trigonal AuGaTe2 (P3m1), (11-20) facet, 6.6 Å thick layer by PBEsol => electron affinity (EA) 4.60 eV
α-cristobalite-like CO2 by HSE06 => computed direct band gap 9.066 eV
tetragonal HfZrO4 (I4_1/a) by PBEsol => volumetric mass density 8.420 g cm⁻³, unit cell dimension a 5.054 Å, unit-cell edge length c 10.31 Å
Li3Ga2AlO6 (C2/m), (100) surface, 8.6 Å film by LDA => computed bandgap 2.13 eV
monoclinic Ni3IrSi4 (Pm) by RPBE => electronic density of states near the Fermi level (within about 0.4 eV) 0.286 states/eV per atom
monoclinic Se2S (C2) by r2SCAN+D3(BJ) (remark: doubtful) => hole effective mass (harmonic mean over directions) 0.378 m_0
tetragonal LaBiPb2 (P4/mmm) by PBEsol => formation energy from the elements -0.53 eV per atom
monoclinic CuP2 (P2_1/c), point defect Cu_i^{×}, 24-atom supercell, P-rich conditions by PET-OMat-S (machine-learned potential) => formation energy 1.71 eV
BiOCl, sheet by RPBE => electron affinity (EA) 4.36 eV
hexagonal La2Pd4Ga3Al3 (P6/mmm) by PET-MAD-S 1.6 (machine-learned potential) => atomic volume 18.4 A^3/atom
trigonal MgHg2S2Se (P3m1), (11-20) facet, 6.3 Å thick layer by HSE06 => electron affinity (EA) 3.91 eV
tetragonal CuCl (P4_2/ncm), atomically thin sheet, 2-layer-thick film by HSE06 => IP 6.81 eV